[DFT (r2SCAN)] α-Al₂O₃, vacancy-F pair (VO–FO), in the q = +1 charge state (remark: such values missed their lab check, which had only other elements): initial-state Al 2p BE shift vs. pristine bulk (one atom, 1.2 Å from defect center) = 0.72 eV, initial-state Al 2p BE shift vs. pristine bulk (one atom, 2.2 Å from defect center) = 0.46 eV, mean initial-state Al 2p binding energy shift of 2 atoms at 2.6 Å from the defect centre, relative to the pristine crystal = 0.68 eV, initial-state Al 2p ΔBE referenced to the defect-free host (1 atom, distance to defect center 3.1 Å, algebraic minimum over 2 nonequivalent sites at that distance) = 0.34 eV, initial-state ΔE_B(Al 2p) w.r.t. perfect crystal (one atom at r = 3.1 Å from defect center, higher-valued of 2 site types at this r) = 0.69 eV, initial-state Al 2p BE shift vs. pristine bulk (one atom, 3.2 Å from defect center) = 0.33 eV